GaEt3 adsorbed on amorphous SiO2 with 4.1 OH per nm², molecular adsorbate, areal density 0.69 nm⁻² / rev-vdW-DF2//r2SCAN+rVV10 (remark: the same calculation in r2SCAN+rVV10 missed its lab check; one small patch, and a learned potential made the glass; the surface is metastable, as it has a lower form) / adsorption energy E_ads (negative = exothermic): -0.79 eV
bare (111)-oriented copper surface, I atom (bonded to Zr, and to 3 Cu of the surface; one of 2 alike) of intact adsorbed ZrI4, surface coverage 1.14 nm⁻² / r2SCAN+rVV10 / I–Zr bond length: 2.93 Å / length of the shortest bond from iodine to surface copper: 2.87 Å / distance from I to the farthest surface Cu atom bonded to it: 2.93 Å / height relative to the topmost heavy atom of the surface before adsorption: 2.5 Å
gas-phase release of a singly charged hydrogen cation from SiH2(NiPr2)⁺ to form SiH(NiPr2) / ωB97M-V//ωB97X-D3(BJ) (remark: not checked against measurements) / 0 K dissociation energy: 9.57 eV
H4P2O7(aq) ⇌ H⁺(aq) + H3P2O7⁻(aq), ligand, in any protonation state: pyrophosphate / PBE0-D3(BJ)/SMD//B3LYP-D4 with 12 explicit outer waters (remark: the method's mean absolute error on like measurements is 1.6 log units; a species often fell apart among outer waters) / negative base-10 logarithm of the acid dissociation constant at 25 °C: -3.0